Computed values

At the HSE06 level, the (10-10) surface plane of InNi3 (P63/mmc) (d_slab = 13.7 Å) (remark: doubtful) shows a vacuum work function of 4.28 eV. According to vdW-DF-cx, the (001) surface plane of WTi3 (Cmcm) (d_slab = 4.4 Å) has a vacuum work function of 4.11 eV. According to PBEsol, the (010) surface plane of ordered Hf0.2Ti0.8N (Immm) (d_slab = 6.4 Å) has a vacuum work function of 2.78 eV. According to rVV10, the (100) surface plane of CuUPO (P4/nmm) (d_slab = 7.4 Å) has a vacuum work function of 3.95 eV.